r2SCAN meta-GGA gives Au6GeBi2 (P-3m1) an unsigned quadrupole coupling constant (QCC) of Bi of 59.6 MHz and a highest NQR transition frequency for Bi of 9.93 MHz.
r2SCAN meta-GGA gives Ca5Sn2N6 (C2/m, #12) a shear modulus of elasticity of 40.3 GPa, an E-modulus of 104 GPa, a lateral contraction ratio ν of 0.29, a mass density of 4.03 g cm⁻³, a K of 80.4 GPa and a universal anisotropy index A^U of 0.72.
r2SCAN meta-GGA predicts that Ca2CeHfN4 (P2/m) has an average electron effective mass of 0.59 mₑ.
r²SCAN+rVV10 predicts that Cs5KBi2 (P-6m2, #187) has a heat of formation of -0.52 eV atom⁻¹.